## P in the Mo Σ17 (530)[001] symmetric tilt GB (bcc), solute concentration at the boundary of 1 atom/0.87 nm²
RPBE results
remark: the same calculation in r2SCAN missed its lab check
solute binding energy at the most stable site relative to a substitutional site in bulk Mo, negative if bound: -1.75 eV